First-principles data

## Hf2Se3S, sheet, -0.8% uniaxial strain along a shortest lattice vector
GGA-PBEsol results
ionization potential: 5.5 eV

## Ge4NF4Cl, sheet
HSE06@PBE results
remark: doubtful
ionization potential: 6.0 eV

## Zn2CuI6, 2D sheet
r²SCAN results
ionization potential: 5.7 eV

## GeSb2Se2Te2, 2D sheet, uniaxial strain of +2% in the sheet plane, transverse to the shortest primitive vector, no Poisson relaxation
HSE06@PBE results
remark: doubtful
ionization potential: 4.8 eV

## Ge2SSe, 2D sheet
GGA-PBE results
ionization potential: 4.3 eV

## As2S3 (arsenic(III) sulfide), 2D sheet
PBE+D3 results
ionization potential: 5.7 eV

## BiSb3Te6, sheet, +0.5% biaxial strain in its plane
LAK results
ionization potential: 5.0 eV

## GeBi2Te4, 2D sheet, isotropic in-plane strain of +3%
GGA-PBE results
remark: doubtful
ionization potential: 5.4 eV